ordered Mg0.5Zn0.5Se (P-4m2), Mo substituting for Zn (Mo_Zn), atomically ordered alloy
functional: r²SCAN+rVV10
shortest Mo–Se separation, defect charge +2: 2.45 Å
Mo dopant offset from the lattice site at q = +2: 0.01 Å
shortest Mo–Se separation, defect charge +1: 2.53 Å
Mo dopant offset from the lattice site at q = +1: 0.13 Å
shortest Mo–Se separation, defect charge 0: 2.61 Å
Mo dopant offset from the lattice site at q = 0: 0.03 Å